Computed values

Sn_2 on clean Si(100)-p(2×2) with buckled dimers (most favorable adsorption geometry found, cluster unreacted with the surface) was studied in rev-vdW-DF2 (remark: the same calculation in r2SCAN+rVV10 missed its lab check; the program warned about an electronic state), where its cluster binding energy per atom with respect to atoms in vacuum (> 0 if bound) equals 3.53 eV.